Calculated properties

## reaction AlH3(N(CH3)3)* → AlH2(N(CH3)3)* + H* on Al-terminated RuAl(100) precovered with 5.6 Cl per nm², simulation cell of 1.07 nm² in the surface plane
r²SCAN+rVV10//rev-vdW-DF2 results
remark: the same calculation in rev-vdW-DF2 missed its lab check on clean surfaces' barriers; the search may have missed a lower arrangement of the layer
forward activation barrier from the adsorbed reactant: 0.45 eV
change in apparent activation energy relative to the clean surface, both measured from the gas phase: -1.76 eV

## reaction Ru(tmm)(CO)3* → Ru(CH2C(CH)CH2)(CO)3* + H* on Ru(0001) precovered with 7.5 CO per nm², 1.59 nm² cell, tmm: trimethylenemethane
rev-vdW-DF2 results
remark: this method missed its lab check on clean surfaces' barriers
forward activation barrier from the adsorbed reactant: 0.42 eV
transition-state energy referenced to the vapour-phase reactant: -2.29 eV
change in apparent activation energy relative to the clean surface, both measured from the gas phase: 0.74 eV